DFT results

formula, symmetry, theory, density [g/cm³], energy above competing phases [meV/atom], cohesive energy [eV/atom], states at Fermi level [per eV per atom]
AlMn2Nb2, "C2/m, monoclinic", r2SCAN, 6.99, 5, 4.80, 0.63